Computed values

PbS (P63/mmc), (11-20) surface, 12.2 Å film / DFT (PBEsol) / average nearest-neighbour interatomic distance: 2.785 angstrom / film thickness (nucleus to nucleus): 10.06 angstrom / shortest interatomic distance: 2.753 angstrom
NiIrCr (P2$_1$/m), (010) face, slab thickness = 4.2 Å / hybrid DFT (HSE06) / density of states within about 0.2 eV of the Fermi energy: 0.613 states/eV per atom
Al$_4$Mo (Cm), $\mathrm{Pt_{Al}}$ center (site 4 of 7), sublattice concentration 1/24 / MACE-MPA-0 (machine-learned potential) / substitution energy E$_{sub}$: -1.41 eV
scheelite LuNbO4 (I41/a), (001) surface, 5.4 Å film / MS1 / electron affinity: 2.83 eV